Simulation summary

Q: What does r²SCAN+rVV10 give for an unsupported (001) nanosheet comprising 6 cationic layers of orthorhombic Pca21-Hf0.5Zr0.5O2 (polarization parallel to c, Hf and Zr on alternate planes, 1×2 cell, 2 × (OH⁻ added at the polarization's positive face, H⁺ added at its negative face), 2 Sm substituting Hf and 1 O vacancy per 53 Å² cell, dopants in the outermost cation layer at the polarization's negative face) (remark: not checked against measurements; includes a lasting rearrangement of the host)?
A: The layer-resolved mean bond-vector change on doping, cation layer 1 from the positive polar surface is 0.00 angstrom, the layer-resolved mean bond-vector change on doping, cation layer 2 from the positive polar surface is 0.01 angstrom, the layer-resolved mean bond-vector change on doping, cation layer 3 from the positive polar surface is 0.02 angstrom, the layer-resolved mean bond-vector change on doping, cation layer 4 from the positive polar surface is 0.07 angstrom, the layer-resolved mean bond-vector change on doping, cation layer 5 from the positive polar surface is 0.31 angstrom and the layer-resolved mean bond-vector change on doping, cation layer 6 from the positive polar surface is 0.80 angstrom.

Q: What does r²SCAN+rVV10 give for an isolated slab with 6 metal-atom layers built from bulk P42/nmc Hf0.5Zr0.5O2 in the (101) orientation (indexed on a 3.6 × 3.6 × 5.2 Å cell, Hf and Zr in alternate planes, bare, 1 Be for Hf and 1 O vacancy per 45 Å² cell, dopants in the outermost cation layer) (remark: not checked against measurements; the doped film is only metastable)?
A: The mean doping-induced bond-vector change in cation layer 1 from the dopant-side face is 0.76 angstrom, the mean doping-induced bond-vector change in cation layer 2 from the dopant-side face is 0.22 angstrom, the mean doping-induced bond-vector change in cation layer 3 from the dopant-side face is 0.05 angstrom, the mean doping-induced bond-vector change in cation layer 4 from the dopant-side face is 0.02 angstrom, the mean doping-induced bond-vector change in cation layer 5 from the dopant-side face is 0.01 angstrom and the mean doping-induced bond-vector change in cation layer 6 from the dopant-side face is 0.01 angstrom.

Q: What does r²SCAN+rVV10 give for an unsupported (100) nanosheet comprising 6 cationic layers of orthorhombic Pca21-Hf0.5Zr0.5O2 (c as polar axis, alternating Hf and Zr planes, 1×2 cell, no passivation, 2 Sc for Hf with 1 O vacancy per cell of 51 Å², dopants in the top cation layer at the face lower in vacuum level before doping) (remark: not checked against measurements)?
A: The mean bond-vector displacement upon doping in cation plane 1, counted from the undoped film's higher-vacuum-level face is 0.00 angstrom, the mean bond-vector displacement upon doping in cation plane 2, counted from the undoped film's higher-vacuum-level face is 0.01 angstrom, the mean bond-vector displacement upon doping in cation plane 3, counted from the undoped film's higher-vacuum-level face is 0.01 angstrom, the mean bond-vector displacement upon doping in cation plane 4, counted from the undoped film's higher-vacuum-level face is 0.03 angstrom, the mean bond-vector displacement upon doping in cation plane 5, counted from the undoped film's higher-vacuum-level face is 0.11 angstrom and the mean bond-vector displacement upon doping in cation plane 6, counted from the undoped film's higher-vacuum-level face is 0.51 angstrom.

Q: What does r²SCAN+rVV10 give for an unsupported (001) nanosheet comprising 6 cationic layers of orthorhombic Pca21-Hf0.5Zr0.5O2 (c as polar axis, alternating Hf and Zr planes, 1×2 cell, positive face terminated by 2 OH⁻ and negative face by 2 H⁺, 2 In for Hf with 1 O vacancy per cell of 53 Å², dopants in the mid-slab layers) (remark: not checked against measurements)?
A: The layer-resolved mean bond-vector change on doping, cation layer 1 from the positive polar surface is 0.03 angstrom, the layer-resolved mean bond-vector change on doping, cation layer 2 from the positive polar surface is 0.04 angstrom, the layer-resolved mean bond-vector change on doping, cation layer 3 from the positive polar surface is 0.17 angstrom, the layer-resolved mean bond-vector change on doping, cation layer 4 from the positive polar surface is 0.31 angstrom, the layer-resolved mean bond-vector change on doping, cation layer 5 from the positive polar surface is 0.50 angstrom and the layer-resolved mean bond-vector change on doping, cation layer 6 from the positive polar surface is 0.48 angstrom.

Task: estimate the r²SCAN+rVV10 result for an isolated slab with 6 metal-atom layers built from bulk P42/nmc ZrO2 in the (101) orientation (indexed with a = 3.6 Å, b = 3.6 Å, c = 5.2 Å, no adsorbates, Sr-doped in the second cation layer, 1 Sr on Zr sites and 1 O vacancy per 45 Å² cell) (remark: not checked against measurements).
Answer: mean doping-induced bond-vector change in cation layer 1 from the dopant-side face 0.54 angstrom, mean doping-induced bond-vector change in cation layer 2 from the dopant-side face 0.40 angstrom, mean doping-induced bond-vector change in cation layer 3 from the dopant-side face 0.14 angstrom, mean doping-induced bond-vector change in cation layer 4 from the dopant-side face 0.04 angstrom, mean doping-induced bond-vector change in cation layer 5 from the dopant-side face 0.02 angstrom and mean doping-induced bond-vector change in cation layer 6 from the dopant-side face 0.02 angstrom

Task: estimate the r²SCAN+rVV10 result for a free-standing (-111) slab of monoclinic (P21/c) ZrO2 with 6 cation layers (no adsorbates, 1 Ti_Zr per 44 Å² supercell, dopants in the second cation plane) (remark: not checked against measurements).
Answer: mean doping-induced bond-vector change in cation layer 1 from the dopant-side face 0.06 angstrom, mean doping-induced bond-vector change in cation layer 2 from the dopant-side face 0.10 angstrom, mean doping-induced bond-vector change in cation layer 3 from the dopant-side face 0.03 angstrom, mean doping-induced bond-vector change in cation layer 4 from the dopant-side face 0.01 angstrom, mean doping-induced bond-vector change in cation layer 5 from the dopant-side face 0.00 angstrom and mean doping-induced bond-vector change in cation layer 6 from the dopant-side face 0.00 angstrom

Task: estimate the r²SCAN+rVV10 result for a free-standing (-111) slab of monoclinic (P21/c) HfO2 with 6 cation layers (bare surfaces, 1 Ti at Hf sites per 44 Å² cell, dopants in the central layers, away from both surfaces) (remark: not checked against measurements).
Answer: mean doping-induced bond-vector change in cation layer 1 from the surface, averaged over both faces 0.02 angstrom, mean doping-induced bond-vector change in cation layer 2 from the surface, averaged over both faces 0.03 angstrom and mean doping-induced bond-vector change in cation layer 3 from the surface, averaged over both faces 0.05 angstrom

Task: estimate the r²SCAN+rVV10 result for a free-standing (101) film of 6 cation layers cut from tetragonal (P42/nmc) Hf0.5Zr0.5O2 (indexed on a 3.6 × 3.6 × 5.2 Å cell, Hf and Zr in alternate planes, with 2 H2O taken up on each face, doped with 1 La for Hf and 1 interstitial H per 45 Å² cell, dopants in the second cation layer at the face with the higher vacuum level before doping) (remark: not checked against measurements; sensitive to the arrangement of H).
Answer: mean bond-vector displacement upon doping in cation plane 1, counted from the undoped film's higher-vacuum-level face 0.31 angstrom, mean bond-vector displacement upon doping in cation plane 2, counted from the undoped film's higher-vacuum-level face 0.36 angstrom, mean bond-vector displacement upon doping in cation plane 3, counted from the undoped film's higher-vacuum-level face 0.13 angstrom, mean bond-vector displacement upon doping in cation plane 4, counted from the undoped film's higher-vacuum-level face 0.03 angstrom, mean bond-vector displacement upon doping in cation plane 5, counted from the undoped film's higher-vacuum-level face 0.01 angstrom and mean bond-vector displacement upon doping in cation plane 6, counted from the undoped film's higher-vacuum-level face 0.01 angstrom

Q: What does r²SCAN+rVV10 give for a free-standing (001) slab of monoclinic (P21/c) ZrO2 with 6 cation layers (2x1 cell, bare film, Ce-doped at 1 Zr sites, cell area 54 Å², dopants in the 2nd cation layer) (remark: not checked against measurements)?
A: The mean doping-induced bond-vector change in cation layer 1 from the dopant-side face is 0.09 angstrom, the mean doping-induced bond-vector change in cation layer 2 from the dopant-side face is 0.13 angstrom, the mean doping-induced bond-vector change in cation layer 3 from the dopant-side face is 0.08 angstrom, the mean doping-induced bond-vector change in cation layer 4 from the dopant-side face is 0.04 angstrom, the mean doping-induced bond-vector change in cation layer 5 from the dopant-side face is 0.02 angstrom and the mean doping-induced bond-vector change in cation layer 6 from the dopant-side face is 0.02 angstrom.

Task: estimate the r²SCAN+rVV10 result for an unsupported (100) nanosheet comprising 6 cationic layers of orthorhombic Pca21-HfO2 (polarization along c, 1×2 supercell of 51 Å², unpassivated, 1 Mg on Hf sites plus 1 V_O, dopants in the central layers) (remark: not checked against measurements; the doped film is only metastable).
Answer: mean doping-induced bond-vector change in cation layer 1 from the surface, averaged over both faces 0.17 angstrom, mean doping-induced bond-vector change in cation layer 2 from the surface, averaged over both faces 0.22 angstrom and mean doping-induced bond-vector change in cation layer 3 from the surface, averaged over both faces 0.21 angstrom

Task: estimate the r²SCAN+rVV10 result for a free-standing (-111) film of 6 cation layers cut from monoclinic (P21/c) ZrO2 (with 2 H2O taken up on each face, doped with 2 Al for Zr and 1 O vacancy per 44 Å² cell, dopants in the middle layers) (remark: not checked against measurements).
Answer: mean doping-induced bond-vector change in cation layer 1 from the surface, averaged over both faces 0.07 angstrom, mean doping-induced bond-vector change in cation layer 2 from the surface, averaged over both faces 0.14 angstrom and mean doping-induced bond-vector change in cation layer 3 from the surface, averaged over both faces 0.38 angstrom

Q: What does r²SCAN+rVV10 give for an unsupported (010) nanosheet comprising 6 cationic layers of orthorhombic Pca21-Hf0.5Zr0.5O2 (polar axis c, Hf and Zr in alternate planes, 2×1 cell, bare, doped with 2 Y for Hf and 1 O vacancy per 53 Å² cell, dopants in the outermost cation layer) (remark: not checked against measurements)?
A: The mean doping-induced bond-vector change in cation layer 1 from the dopant-side face is 0.67 angstrom, the mean doping-induced bond-vector change in cation layer 2 from the dopant-side face is 0.29 angstrom, the mean doping-induced bond-vector change in cation layer 3 from the dopant-side face is 0.11 angstrom, the mean doping-induced bond-vector change in cation layer 4 from the dopant-side face is 0.02 angstrom, the mean doping-induced bond-vector change in cation layer 5 from the dopant-side face is 0.01 angstrom and the mean doping-induced bond-vector change in cation layer 6 from the dopant-side face is 0.00 angstrom.

Task: estimate the r²SCAN+rVV10 result for a free-standing (111) slab of monoclinic (P21/c) Hf0.5Zr0.5O2 with 6 cation layers (Hf–Zr alternating planes, no adsorbates, 2 Gd_Hf + 1 V_O / 49 Å², dopants in the outermost cation layer) (remark: not checked against measurements).
Answer: mean doping-induced bond-vector change in cation layer 1 from the dopant-side face 0.43 angstrom, mean doping-induced bond-vector change in cation layer 2 from the dopant-side face 0.19 angstrom, mean doping-induced bond-vector change in cation layer 3 from the dopant-side face 0.04 angstrom, mean doping-induced bond-vector change in cation layer 4 from the dopant-side face 0.01 angstrom, mean doping-induced bond-vector change in cation layer 5 from the dopant-side face 0.01 angstrom and mean doping-induced bond-vector change in cation layer 6 from the dopant-side face 0.00 angstrom

Task: estimate the r²SCAN+rVV10 result for a freestanding (110)-oriented rutile SnO2 (P42/mnm) film 6 cation layers thick (2x1 cell, bare film, Ti-doped at 1 Sn sites, cell area 43 Å², dopants in the 2nd cation layer) (remark: not checked against measurements).
Answer: mean doping-induced bond-vector change in cation layer 1 from the dopant-side face 0.02 angstrom, mean doping-induced bond-vector change in cation layer 2 from the dopant-side face 0.05 angstrom, mean doping-induced bond-vector change in cation layer 3 from the dopant-side face 0.03 angstrom, mean doping-induced bond-vector change in cation layer 4 from the dopant-side face 0.01 angstrom, mean doping-induced bond-vector change in cation layer 5 from the dopant-side face 0.00 angstrom and mean doping-induced bond-vector change in cation layer 6 from the dopant-side face 0.00 angstrom